| formula | space group | system | functional | remark | result |
|---|---|---|---|---|---|
| Mo(110)/amorphous Al2O3/Mo(110) with an excess of 6.2 O atoms nm⁻² | - | O atom (bonded to 1 Al at 1.77 Å and 3 Mo at 2.08 to 2.22 Å; 3.2 Å from the defect's centre; 1.3 Å outside the electrode's outer plane) at C on O's site (0.9 Å outside the electrode's outer plane) in a stack | LAK ΔSCF on r2SCAN geometries | atoms' shifts narrowly missed their lab check; one small model of the interface; the stack has a lower, rebuilt form; includes a wider rearrangement of the stack; atoms move off their sites | O 1s BE shift vs. the same atom without the defect -0.35 eV |
| monoclinic HfO2 | P21/c | Nb on Hf's site next to interstitial N, charge +1, spin 1/2, about C1 symmetry | hybrid DFT (HSE06) | this charge is never the stable one | total spin population on the Hf atoms 0.01 electrons; total spin population on the N atoms 0.55 electrons; total spin population on the Nb atoms -0.03 electrons; total spin population on the O atoms 0.46 electrons |
| reconstructed clean C54-TiSi2(001) after adsorption of 0.6 I per nm² | - | reaction HI(g) → I(surface) + 1/2 H2(g), simulation cell with a 1.57 nm² cross-section parallel to the surface | RPBE//r2SCAN+rVV10 | not checked against measurements | avg. reaction energy, zero to current coverage -1.36 eV |
| reaction Al(N(CH3)2)(EtCp)* → Al(EtCp)* + N(CH3)2* on Al/Co-terminated CoAl(110) | - | - | harmonic transition-state theory on r2SCAN+rVV10//rev-vdW-DF2 | the same calculation in rev-vdW-DF2 missed its lab check on barriers; an adsorbate's ring lies on the surface, and has nearly left its metal; the slab's lower magnetic state isn't used | log10(k_1/s⁻¹), forward step, T = 200 °C 1.5; log10(k_1/s⁻¹), forward step, T = 300 °C 3.6; log10(k_1/s⁻¹), forward step, T = 400 °C 5.0 |
| aqueous reaction of two HF cleaving the Si-C bond of the SiC-or-SiCO cluster model SiF3-CH2SiH3 | - | microsolvated by 3 additional H2O, c(preassociated etchant) = 1 mol/L, associative path | DLPNO-CCSD(T)/CBS//B3LYP-D4 plus ωB97M-V/SMD solvation | this method missed its lab check; the change with temperature is unreliable | log10 of the per-bond transition state theory rate in s⁻¹ at 80 °C with 1 M preformed etchant complex -11.4 |
| He/1H-MoSe2 (one He atom, pristine free-standing monolayer) | - | TS geometry for crossing the membrane | r2SCAN+rVV10 | - | total magnetic moment μ_tot (spin contribution) 0.00 Bohr magnetons; largest antiparallel local magnetic moment (magnitude, within the PAW sphere) 0.55 Bohr magnetons; magnitude of the largest atomic moment in its PAW sphere 0.55 Bohr magnetons |
| Pmc21 MgZnO2 doped with 1.3×10^21 cm^-3 Sb on Zn sites (6.25% substitution) | - | ordered alloy, charge-neutral dopants repeated periodically, cell at the pristine-host r2SCAN lattice, dopant site symmetry m (Cs), spin-orbit omitted | LAK on r2SCAN geometries | the same calculation in HSE06 missed its lab check; another form is close in energy, and other methods may prefer it | BM shift (undoped host, RBA, same electron density n) 1.094 eV; optical mass for the same number of electrons added to the frozen bands of the undoped host 0.505 m_e; unscreened plasma energy of the undoped host in the rigid-band approximation at the same electron concentration 1.90 eV |
| MoCl5 adsorbed on Mo(321) precovered with 7.2 CO per nm² | - | 1.11 nm² cell | optB88-vdW//rev-vdW-DF2 | the same calculation in rev-vdW-DF2 missed its lab check on clean surfaces; the layer rearranges into a higher form than its reference, and a lower one may exist; it may split as it lands; an adsorbed state may be short-lived | shift in adsorption energy vs. the clean surface (positive if weaker) 2.46 eV |
| bare Si0.5Ge0.5(100) slab with surface dimers buckled in a p(2 × 2) pattern | - | surface Ge atom (bonded to 2 Ge and Si, and to W of the adsorbate; 0.5 Å below the adsorbate-free surface's top heavy atom) beside reacted WF6 (split into F5W (on Ge and Si) and F (on Si)), adsorbed at a surface density of 0.82 × 10¹⁴ per cm² | r2SCAN ΔSCF on r2SCAN+rVV10 geometries | its lab check passed, but had no case like this; one random arrangement of the alloy; a 3p hole stands in for the 3d one; other products may be lower | initial-state contribution to the substrate-referenced germanium 3d5/2 binding-energy shift 0.26 eV |
| am-InGaZnO4 with a surface OH concentration of 6.9 per nm² | - | surface Zn atom (bonded to 3 O, and to O of the adsorbate; 0.8 Å below the adsorbate-free surface's top heavy atom) beside the adsorbed product of the step O-Sn(OMe)3* + H2O → O-Sn(OH)(OMe)2* + MeOH (earlier: Sn(OMe)4 monomer binds at O-H and loses OMe as MeOH), adsorbed at a surface density of 0.86 × 10¹⁴ per cm² | r2SCAN on r2SCAN+rVV10 geometries | one small patch, and a learned potential made the glass; the surface is metastable, as it has a lower form; the product may have lower forms | Bader atomic charge q(Zn) in the electronic ground state 1.30 e; final-state partial charge on Zn from Bader analysis, including the charge of the core hole 1.89 e |
| amorphous oxide with a metal composition of In:Ga:Zn = 3:2:1 | - | O atom (bonded to 2 In and 1 Ga; 3.71 Å from the defect) at an O vacancy holding one H (charge +1; as H on metal; the missing O was bonded to 2 In, 1 Ga and 1 Zn; nearest metals Ga at 1.8 Å, Zn at 2.1 Å, In at 2.2 Å, In at 2.5 Å and In at 3.4 Å) | DFT (r2SCAN) | such values missed their lab check; a learned potential made the glass | ¹⁷O C_Q 4.46 MHz; η (EFG) 0.67 |
| clean Ru(0001) | - | one impact of a neutral 5 eV Cl atom, normal incidence, impact parameters 0.77 Å to top-layer Ru and 1.30 Å to Ru at depth 2.0 Å, slab at 0 K, depth measured from the topmost host atom, positive inward | r2SCAN molecular dynamics | one trajectory, not a mean | instantaneous penetration depth of the projectile at 1.3 fs -3.32 Å; instantaneous penetration depth of the projectile at 11.3 fs -2.69 Å; instantaneous penetration depth of the projectile at 20.7 fs -2.06 Å; instantaneous penetration depth of the projectile at 31.6 fs -1.46 Å; instantaneous penetration depth of the projectile at 33.6 fs -1.41 Å; instantaneous penetration depth of the projectile at 48.2 fs -1.55 Å |
| hydroxylated α-Al2O3(0001), with 15.3 bridging OH per nm² | - | band of the antisymmetric Si-O stretch of O bonded to two Al and Si (mixed with the rock of CH3 bonded to Si; one mode per cell) at the reacting site after the step O-H* + O-SiMe2(NMe2)* → (O)2SiMe2* + HNMe2 (earlier: SiMe2(NMe2)2 binds at O-H and loses NMe2 as HNMe2), 1.4 nm² cell | rev-vdW-DF2 | not checked against measurements; the product may have lower forms | IR intensity per cell with the field normal to the surface 38 km/mol |
| HF-induced cleavage of the Si-C bond of SiF3-CF3 in water (cluster model of an as-deposited or plasma-treated low-k film) | - | associative pathway, 3 additional explicit waters, etchant concentration 1 mol/L | r2SCAN-D4/SMD//B3LYP-D4 | this method missed its lab check | Gibbs free energy of activation ΔG‡ at 25 °C for the greatest climb from the reactants or any previously reached minimum 113.9 kJ/mol; per-bond log10 TST rate (rate in s⁻¹) for 1 M etchant at T = 25 °C -7.2 |
| m-ZrO2 | - | N_O-Nb_Zr, charge -1, spin 1/2, on the O site with 4 Zr at a mean 2.21 Å, about C1 symmetry, nucleus: N with 1 Nb at 2.04 Å and 3 Zr at 2.14 to 2.21 Å, part of the defect, 2.04 Å from the atom with the most spin | hybrid DFT (HSE06) | - | ¹⁴N A-tensor eigenvalue of smallest magnitude -1.13 MHz; intermediate-magnitude principal value of the ¹⁴N hyperfine tensor -2.88 MHz; largest-magnitude principal value of the ¹⁴N hyperfine tensor -3.76 MHz; core-polarization contribution to the ¹⁴N isotropic hyperfine coupling constant 0.58 MHz |
| PF2_ads → PF_ads + F_ads on aluminum-terminated NiAl(100) | - | - | rev-vdW-DF2 | not checked against measurements; an adsorbate has partly split | energy change of the surface reaction, each species adsorbed on its own -1.07 eV |
| unsupported 6-cation-layer (001) slab cleaved from ferroelectric o-Hf0.5Zr0.5O2 (Pca21) | - | polar along c, Hf and Zr alternating plane by plane, 1×2 supercell, 2 OH⁻ added to the positive end and 2 H⁺ added to the negative end of the polarization, 1 Mg replacing Hf and 1 missing O per 53 Å² cell, dopants placed in the middle layers | r2SCAN+rVV10 | not checked against measurements; the doped film is only metastable; sensitive to the arrangement of H; the k-mesh can miss a band edge | ionization potential (IP) on the positive-polarization side 6.48 eV; VBM depth below the vacuum level of the negative polar face 5.89 eV; electron affinity χ of the positively poled surface 2.61 eV; electron affinity (negative polarization face) 2.02 eV; theoretical band gap (counting any surface states) 3.87 eV |
| wurtzite GaN with In on 16.7% of the cation sites | - | (0001) film at -1% biaxial strain, one quasi-random Ga40In8N48 cell, uniform polarization reversal through the layered hexagonal structure | HSE06 on r2SCAN+rVV10 geometries | - | theoretical band gap (at the transition state) 2.89 eV |
| Zn2SnO4 (P4122) with Ce on 3.12% of the Zn sites (7.7×10²⁰ cm⁻³) | - | periodic array of neutral dopants, site beside 4 O, at the undoped r2SCAN lattice, no spin-orbit coupling | LAK on r2SCAN geometries | not checked against measurements; the relaxation didn't fully converge | band velocity at the Fermi surface normalized to the undoped band's (corrected for the dopant array's band folding) 0.98; retained spectral weight (unfolded band, Fermi surface) 96 %; site-projected band weight on Ce (Fermi surface) 1.3 %; host band weight on the substitution site before doping (at the Fermi surface) 1.1 % |
| clean rutile-type GeO2(110) | - | etch step CHF3(g) → CHF2 (on 1 O) + F (on 1 Ge) (CHF3 breaking its C-F bond), computational cell spanning 1.07 nm² in the surface plane | transition-state theory on RPBE//r2SCAN+rVV10 | not checked against measurements; a lower path may exist; sensitive to the slab's thickness | log base 10 of the number of barrier crossings per second per open site from the gas at 25 °C and 1 Torr -24.9; log base 10 of the number of barrier crossings per second per open site from the gas at 250 °C and 1 Torr -13.7; log base 10 of the number of barrier crossings per second per open site from the gas at 600 °C and 1 Torr -7.6 |
| OH adsorbed on a fluorinated hexagonal La2O3(0001) surface carrying 15.0 F atoms per nm² | - | coverage 0.83 × 10¹⁴ cm⁻², molecular state | RPBE-D3//r2SCAN+rVV10 | not checked against measurements; one of several forms of this termination; the surface is metastable, as it has a lower form; a bond of the surface opens | adsorption energy, defined as E(adsorbate/surface) − E(surface) − E(free adsorbate) -1.47 eV |
| Hf(CH3O)4···Cl pre-reaction complex for gas-phase abstraction leading to Hf(CH3O)3(HCHO) + HCl | - | multiplicity = 2 | r2SCAN-D4//ωB97X-D3(BJ) | not checked against measurements | relative enthalpy at 298 K (vs. separated reactants) -111.2 kJ/mol |
| In_Si near the Si4O5N2/Si(001) interface | - | in the silicon, 3.4 Å away from interface 1 | TASK | one site in one model; one charge is only metastable; the same calculation in HSE06 missed its lab check | (0/-1) charge transition level above the Si VBM -0.06 eV |
| amorphous oxide with a metal composition of In:Ga:Zn = 1:4:1 | - | In atom (bonded to 5 O; 3.03 Å from the defect) at interstitial H (charge +1; as a hydroxyl; nearest metals Ga at 2.5 Å, Ga at 2.5 Å, Ga at 2.8 Å, Ga at 2.8 Å and In at 3.0 Å) | DFT (r2SCAN) | such values missed their lab check, which had only other elements; a learned potential made the glass | ¹¹⁵In quadrupolar coupling constant C_Q 314 MHz; η (EFG) 0.59 |